When a surface Ru atom (bonded to 6 Al and 4 Ru, and to C and Al of the adsorbate; 0.2 Å above the adsorbate-free surface's top heavy atom) beside reacted AlHMe2 (split into C2H6Al (on Ru) and H (on Ru)) on bare RuAl(110) surface (coverage 1.00 per nm²) is calculated with RPBE ΔSCF on r2SCAN+rVV10 geometries (remark: its lab check passed, but had no case like this; other products may be lower), the core-level Ru 3d5/2 binding-energy shift (relative to the substrate's own line) is 0.25 eV.